Calculated properties

Calculations on the (100) surface of VNbO4 (P-421m) (7.0 Å film) with LDA yield a net magnetic moment μ of 0.21 μ_B/atom.
Calculations on the (100) face of AlKF4 (No. 119) (11.0 Å film) with HSE06@PBE yield a calculated band gap Eg of 8.28 eV.
With PBE, we obtain for a neutral O monovacancy (site 4 of 5) in ordered Mg0.4Zn0.6O (No. 160) (30-atom cell) a mean radial shift ⟨Δr⟩ of the defect's first neighbours (negative if inward) of -0.117 Å and a greatest distance moved by any host atom of 0.166 Å.
Calculations on Sn5HfC6 (No. 157) with PET-MAD-S 1.6 (machine-learned potential) yield a bulk modulus of 136 GPa.
Calculations on In2PN (P-4m2) with revPBE+D3(BJ) (remark: doubtful: it includes the strain energy of another functional's geometry) yield an excess enthalpy over a mechanical mixture of F-43m InP and F-43m InN of 130.8 meV/atom.
With MEAM (force field), we obtain for the (110) face of bcc Fe (No. 229) (9.9 Å film) a surface energy σ of 2.35 J/m². Experimentally, Fe (Im-3m) has a mean surface energy of 2 J/m² (rounded value).
Calculations on a neutral Co monovacancy in FeCo3 (No. 221) (32-atom cell) with PBEsol yield a mean radial shift ⟨Δr⟩ of the defect's first neighbours (negative if inward) of -0.026 Å and a greatest distance moved by any host atom of 0.041 Å.
Calculations on a two-dimensional structure of ordered SnTe0.25S1.25Se0.5 with PBEsol yield a ΔE_mix vs. isostructural 2D Sn2S3Se and 2D Sn2Te3Se of 12.93 meV/atom.